an isolated system of one neutral helium atom and one neutral antimony atom (lowest electronic state found, relative to the separated-atom limit) was studied in scalar-relativistic MP2 (remark: not checked against measurements), where its interatomic potential at 0.8 Å equals 58.19 eV, its interatomic potential at 0.9 Å equals 37.08 eV, its interatomic potential at 1 Å equals 23.86 eV, its interatomic potential at 1.1 Å equals 15.62 eV, its interatomic potential at 1.2 Å equals 10.50 eV and its interatomic potential at 1.3 Å equals 7.311 eV.
Within scalar-relativistic r2SCAN, an isolated system of one neutral potassium atom and one neutral mercury atom (lowest electronic state found, relative to the separated-atom limit) (remark: not checked against measurements) is found to have an interatomic potential at 0.3 Å of 8739.3 eV, an interatomic potential at 0.35 Å of 5885.5 eV, an interatomic potential at 0.4 Å of 4073.8 eV, an interatomic potential at 0.45 Å of 2887.9 eV, an interatomic potential at 0.5 Å of 2101.6 eV and an interatomic potential at 0.6 Å of 1191.0 eV.
an isolated system of one neutral rubidium atom and one neutral thallium atom (lowest electronic state found, relative to the separated-atom limit) was studied in scalar-relativistic Hartree-Fock (remark: not checked against measurements; lacks spin-orbit coupling, which matters here), where its interatomic potential at 1.1 Å equals 178.4 eV, its interatomic potential at 1.2 Å equals 119.7 eV, its interatomic potential at 1.3 Å equals 82.15 eV, its interatomic potential at 1.4 Å equals 57.35 eV, its interatomic potential at 1.5 Å equals 40.61 eV and its interatomic potential at 1.6 Å equals 29.11 eV.
an isolated system of one neutral cadmium atom and one neutral cesium atom (lowest electronic state found, relative to the separated-atom limit) was studied in scalar-relativistic LDA (remark: not checked against measurements), where its interatomic potential at 1.4 Å equals 56.78 eV, its interatomic potential at 1.5 Å equals 39.36 eV, its interatomic potential at 1.6 Å equals 27.61 eV, its interatomic potential at 1.8 Å equals 14.01 eV, its interatomic potential at 2 Å equals 7.397 eV and its interatomic potential at 2.2 Å equals 4.050 eV.
Within scalar-relativistic LDA, an isolated system of one neutral argon atom and one neutral cesium atom (lowest electronic state found, relative to the separated-atom limit) (remark: not checked against measurements) is found to have an interatomic potential at 0.6 Å of 995.5 eV, an interatomic potential at 0.7 Å of 604.3 eV, an interatomic potential at 0.8 Å of 394.5 eV, an interatomic potential at 0.9 Å of 268.4 eV, an interatomic potential at 1 Å of 187.4 eV and an interatomic potential at 1.1 Å of 131.8 eV.
Within scalar-relativistic Hartree-Fock, an isolated pair of neutral Ti and Zr atoms (lowest electronic state found, relative to the separate atoms) (remark: not checked against measurements) is found to have an interatomic potential at 0.6 Å of 873.6 eV, an interatomic potential at 0.7 Å of 525.1 eV, an interatomic potential at 0.8 Å of 316.2 eV, an interatomic potential at 0.9 Å of 193.5 eV, an interatomic potential at 1 Å of 123.4 eV and an interatomic potential at 1.1 Å of 79.43 eV.
an isolated system of one neutral copper atom and one neutral strontium atom (lowest electronic state found, relative to the separated-atom limit) was studied in scalar-relativistic MP2 (remark: not checked against measurements; less sure, as one determinant describes the pair poorly), where its interatomic potential at 1.1 Å equals 72.74 eV, its interatomic potential at 1.2 Å equals 46.57 eV, its interatomic potential at 1.3 Å equals 29.81 eV and its interatomic potential at 1.4 Å equals 19.08 eV.
an isolated pair of neutral As and Au atoms (lowest electronic state found, relative to the separate atoms) was studied in scalar-relativistic MP2 (remark: not checked against measurements), where its interatomic potential at 0.5 Å equals 3108.5 eV, its interatomic potential at 0.6 Å equals 1630.0 eV, its interatomic potential at 0.7 Å equals 919.5 eV, its interatomic potential at 0.8 Å equals 551.3 eV, its interatomic potential at 0.9 Å equals 342.3 eV and its interatomic potential at 1 Å equals 214.5 eV.
an isolated system of one neutral scandium atom and one neutral tantalum atom (lowest electronic state found, relative to the separated-atom limit) was studied in scalar-relativistic r2SCAN (remark: not checked against measurements), where its interatomic potential at 0.3 Å equals 8670.5 eV, its interatomic potential at 0.35 Å equals 5779.3 eV, its interatomic potential at 0.4 Å equals 3953.9 eV, its interatomic potential at 0.45 Å equals 2755.9 eV, its interatomic potential at 0.5 Å equals 1968.9 eV and its interatomic potential at 0.6 Å equals 1076.4 eV.
an isolated system of one neutral boron atom and one neutral phosphorus atom (lowest electronic state found, relative to the separated-atom limit) was studied in scalar-relativistic CCSD(T) (remark: not checked against measurements), where its interatomic potential at 0.07 Å equals 9753.1 eV, its interatomic potential at 0.1 Å equals 5798.2 eV, its interatomic potential at 0.125 Å equals 4078.3 eV, its interatomic potential at 0.2 Å equals 1839.4 eV, its interatomic potential at 0.25 Å equals 1219.6 eV and its interatomic potential at 0.3 Å equals 838.4 eV.
Within scalar-relativistic PBE0, an isolated pair of neutral Mo and Pt atoms (lowest electronic state found, relative to the separate atoms) (remark: not checked against measurements; lacks spin-orbit coupling, which matters here) is found to have an interatomic potential at 1.8 Å of 1.791 eV, an interatomic potential at 2 Å of -1.589 eV and an interatomic potential at 2.2 Å of -2.509 eV.
an isolated pair of neutral Ag and Sn atoms (lowest electronic state found, relative to the separate atoms) was studied in scalar-relativistic Hartree-Fock (remark: not checked against measurements), where its interatomic potential at 2.4 Å equals -0.055 eV.
Within scalar-relativistic CCSD(T), an isolated pair of neutral C and Se atoms (lowest electronic state found, relative to the separate atoms) (remark: not checked against measurements) is found to have an interatomic potential at 0.9 Å of 56.77 eV, an interatomic potential at 1 Å of 31.87 eV, an interatomic potential at 1.1 Å of 15.90 eV, an interatomic potential at 1.2 Å of 5.972 eV, an interatomic potential at 1.3 Å of 0.016 eV and an interatomic potential at 1.4 Å of -3.384 eV.
an isolated pair of neutral Cd and In atoms (lowest electronic state found, relative to the separate atoms) was studied in scalar-relativistic CCSD(T) (remark: not checked against measurements), where its interatomic potential at 2.8 Å equals -0.127 eV.
Within scalar-relativistic LDA, an isolated pair of neutral Li and Mn atoms (lowest electronic state found, relative to the separate atoms) (remark: not checked against measurements) is found to have an interatomic potential at 0.7 Å of 62.71 eV, an interatomic potential at 0.8 Å of 37.22 eV, an interatomic potential at 0.9 Å of 22.10 eV, an interatomic potential at 1 Å of 13.40 eV, an interatomic potential at 1.1 Å of 8.513 eV and an interatomic potential at 1.2 Å of 5.814 eV.
Within scalar-relativistic ωB97M-V, an isolated system of one neutral helium atom and one neutral thallium atom (lowest electronic state found, relative to the separated-atom limit) (remark: not checked against measurements) is found to have an interatomic potential at 0.35 Å of 750.3 eV, an interatomic potential at 0.4 Å of 531.7 eV, an interatomic potential at 0.45 Å of 384.6 eV and an interatomic potential at 0.5 Å of 283.9 eV.
an isolated system of one neutral cobalt atom and one neutral ruthenium atom (lowest electronic state found, relative to the separated-atom limit) was studied in scalar-relativistic ωB97M-V (remark: not checked against measurements), where its interatomic potential at 1.3 Å equals 21.16 eV, its interatomic potential at 1.4 Å equals 12.06 eV, its interatomic potential at 1.5 Å equals 6.771 eV, its interatomic potential at 1.6 Å equals 3.629 eV, its interatomic potential at 1.8 Å equals 0.006 eV and its interatomic potential at 2 Å equals -1.227 eV.
an isolated pair of neutral Al and P atoms (lowest electronic state found, relative to the separate atoms) was studied in scalar-relativistic Hartree-Fock (remark: not checked against measurements), where its interatomic potential at 0.4 Å equals 957.2 eV, its interatomic potential at 0.45 Å equals 743.6 eV, its interatomic potential at 0.5 Å equals 554.2 eV, its interatomic potential at 0.6 Å equals 312.5 eV, its interatomic potential at 0.7 Å equals 186.7 eV and its interatomic potential at 0.8 Å equals 118.4 eV.
an isolated pair of neutral Sr and Sn atoms (lowest electronic state found, relative to the separate atoms) was studied in scalar-relativistic PBE0 (remark: not checked against measurements), where its interatomic potential at 0.3 Å equals 11152.1 eV, its interatomic potential at 0.35 Å equals 7646.0 eV, its interatomic potential at 0.4 Å equals 5318.1 eV, its interatomic potential at 0.45 Å equals 3766.5 eV, its interatomic potential at 0.5 Å equals 2759.2 eV and its interatomic potential at 0.6 Å equals 1593.4 eV.
Within scalar-relativistic MP2, an isolated pair of neutral Rb and Tc atoms (lowest electronic state found, relative to the separate atoms) (remark: not checked against measurements) is found to have an interatomic potential at 0.45 Å of 3323.4 eV, an interatomic potential at 0.5 Å of 2368.1 eV, an interatomic potential at 0.6 Å of 1299.6 eV, an interatomic potential at 0.7 Å of 777.9 eV, an interatomic potential at 0.8 Å of 486.3 eV and an interatomic potential at 0.9 Å of 307.1 eV.
an isolated system of one neutral phosphorus atom and one neutral zinc atom (lowest electronic state found, relative to the separated-atom limit) was studied in scalar-relativistic CCSD(T) (remark: not checked against measurements), where its interatomic potential at 1.1 Å equals 41.58 eV, its interatomic potential at 1.2 Å equals 27.55 eV, its interatomic potential at 1.3 Å equals 18.22 eV, its interatomic potential at 1.4 Å equals 11.89 eV, its interatomic potential at 1.5 Å equals 7.589 eV and its interatomic potential at 1.6 Å equals 4.704 eV.
an isolated system of one neutral antimony atom and one neutral rhenium atom (lowest electronic state found, relative to the separated-atom limit) was studied in scalar-relativistic ωB97M-V (remark: not checked against measurements), where its interatomic potential at 0.9 Å equals 468.7 eV and its interatomic potential at 1 Å equals 298.0 eV.
Within scalar-relativistic ωB97M-V, an isolated system of one neutral manganese atom and one neutral tellurium atom (lowest electronic state found, relative to the separated-atom limit) (remark: not checked against measurements) is found to have an interatomic potential at 1.3 Å of 47.45 eV, an interatomic potential at 1.4 Å of 31.00 eV, an interatomic potential at 1.5 Å of 20.15 eV, an interatomic potential at 1.6 Å of 12.62 eV, an interatomic potential at 1.8 Å of 3.970 eV and an interatomic potential at 2 Å of 0.131 eV.
an isolated pair of neutral Cd and Hg atoms (lowest electronic state found, relative to the separate atoms) was studied in scalar-relativistic LDA (remark: not checked against measurements), where its interatomic potential at 0.4 Å equals 8422.5 eV, its interatomic potential at 0.45 Å equals 5874.1 eV, its interatomic potential at 0.5 Å equals 4234.3 eV, its interatomic potential at 0.6 Å equals 2359.5 eV, its interatomic potential at 0.7 Å equals 1362.0 eV and its interatomic potential at 0.8 Å equals 807.6 eV.